Calculations on a P atom occupying a Ti lattice site in anatase (titanium(IV) oxide) (site fraction 1/10) with PET-OMat-S (machine-learned potential) yield a substitution energy E_sub of 4.59 eV.